Simulation summary

[HSE] GaN, iron–nitrogen complex (Fe_Ga–N_i), charge +2, spin 2, about C1 symmetry, nucleus: Ga with 4 N at 1.94 to 1.97 Å, 3.26 Å from the atom with the most spin (remark: may be spin-contaminated; the isotropic part lacks core polarization): gallium-69 hyperfine parameter along the principal axis of weakest coupling = 4.95 MHz, ⁶⁹Ga principal hyperfine coupling constant (second largest in magnitude) = 5.41 MHz, ⁶⁹Ga A-tensor eigenvalue of largest magnitude = 9.54 MHz
[HSE] β-Ga2O3 (C2/m, #12), titanium–hydrogen complex (Ti_Ga–H_i), charge +1, spin 1/2, on the Ga site with 6 O at a mean 2.00 Å, about C1 symmetry, nucleus: Ga with 4 O at 1.83 to 1.87 Å, 3.42 Å from the atom with the most spin (remark: the isotropic part lacks core polarization): gallium-69 hyperfine parameter along the principal axis of weakest coupling = 20.1 MHz, ⁶⁹Ga principal hyperfine coupling constant (second largest in magnitude) = 20.4 MHz, ⁶⁹Ga A-tensor eigenvalue of largest magnitude = 23.1 MHz